Calculated properties

[r2SCAN with HSE06 band edges] Sr2V2O7 (space group C2/m), Mo on V's site: transition level below conduction band (+1/0) = 1.13 eV
[r2SCAN with HSE06 band edges] β-LiAsSe2, Li self-interstitial (Li(i)): transition level below conduction band (+1/0) = 0.02 eV